[PBEsol on HSE06 geometries] ferroelectric orthorhombic HfO2, N replacing O (N_O), charge +2, spin 1/2, on the O site with 3 Hf at a mean 2.10 Å, about C1 symmetry, nucleus: O with 1 N at 1.39 Å and 3 Hf at 2.21 to 2.42 Å, 1.39 Å from the atom with the most spin (remark: the electron may be partly the host's own): isotropic ¹⁷O hyperfine coupling a = -4.66 MHz, axial ¹⁷O hyperfine coupling b (A∥ = a + 2b) = -24.8 MHz, quadrupole coupling eQVzz/h of ¹⁷O = -10.4 MHz, net spin on the atom (in its Voronoi cell) = 0.145 electrons
[r²SCAN-D4//ωB97X-D3(BJ)] reaction TiBr4(g) + SiH4(g) → Ti(SiH3)Br3(g) + HBr(g) (remark: not checked against measurements): activation enthalpy at 298 K (from separated reactants, singlet path) = 186.2 kJ/mol
[PBEsol ΔSCF on r²SCAN+rVV10 geometries] pristine Ru(0001), S atom (bonded to 3 Ru of the surface) of adsorbed atomic S, coverage = 0.99/nm2 (remark: not checked against measurements): core-level S 2p3/2 binding-energy shift (relative to S bonded to 2 H in gaseous H2S, after adding the adsorbate-free surface's work function) = -3.33 eV
[HSE06] diamond cubic Si, Ti interstitial (Ti_i), charge +2, spin 1, about C3v symmetry, nucleus: Si with 4 Si at 2.35 to 2.42 Å and 1 Ti at 2.81 Å, 2.81 Å from the atom with the most spin, mean of 3 alike: net spin on the atom (in its Voronoi cell) = 0.083 electrons, net s spin on the atom (in its PAW sphere) = 0.001 electrons, net p spin on the atom (in its PAW sphere) = 0.029 electrons
[ωB97M-V/SMD//B3LYP-D4] first intermediate in the aqueous cleavage of the Si-Si bond of Si(OH)F-Si on an edge of a ten-atom cage cut from silicon and capped with H, as on a (100) face (a cluster model of silicon) by OH⁻, 3 further explicit waters, etchant at 1 mol/L, associative path; at this point: adduct: Si-Si Wiberg bond order (bond to the leaving group) = 0.74, intrinsic atomic orbital charge on the central Si = 1.30 e, intrinsic atomic orbital charge on the leaving Si = -0.11 e
[optB86b-vdW on r²SCAN geometries] HfN (Fm-3m), interstitial Ru (Ru_i) diffusion (remark: not checked against measurements; sensitive to the numerical settings): migration barrier (in all three dimensions) = 0.27 eV, solution energy at the highest saddle (against bulk Ru) = 9.55 eV, migration barrier as a true interstitial, never resting on a host atom's site = 0.24 eV
[PBEsol] ScAl3 (Pm-3m), H interstitial (H_i) (remark: not checked against measurements): formation energy relative to that of H's most stable site (extreme Al-rich limit, where a native defect costs no energy) = 0.00 eV, formation energy relative to that of H's most stable site (extreme Sc-rich limit, where a native defect costs no energy) = 0.00 eV, formation energy relative to that of H's most stable site (chemical potentials midway between their two extremes) = 0.00 eV
[transition-state theory on rev-vdW-DF2//r²SCAN+rVV10] bare W(110) surface, reaction Hf(MeCp)2Me(OMe) → Hf(MeCp)2(OMe)* + Me* (Hf(MeCp)2Me(OMe) = methoxo(methyl)bis(methylcyclopentadienyl)hafnium) at a full inhibitor layer of trimethoxy(propyl)silane (bound by Si(nPr)(OMe)3 → SiC5H13O2* + CH2O* + ½ H2; 2.0 per nm²), less one molecule per cell,, lateral cell area 1.48 nm², under 10 Pa of gas (remark: not checked against measurements; from a constrained structure, not a true saddle; other bonds change too; the reference layer relaxed to a lower form; with estimated vibrations): log10 of the reverse rate constant in s⁻¹ (250 °C) = 10.3